monoclinic Sn2Hf2Se5S3 (space group Cm) by TM (remark: doubtful: it includes the strain energy of another functional's geometry) -> enthalpy of mixing ΔH_mix from the P3m1 end members HfSnS4 and HfSnSe4 -3.286 meV per atom